Computed values

Task: estimate the PBEsol result for TiSnPt2S8 [C2/m] (+1.6% axial strain along [001] at fixed cross-section).
Answer: calculated smallest direct gap 0.619 eV

Q: What does LDA give for GaAlPAs [Pmm2] ((001) biaxial strain, ε = -2%)?
A: The energy difference ΔE with respect to the unstrained lattice is 6.969 meV/atom and the average in-plane stress (tensile positive) is -2.684 GPa.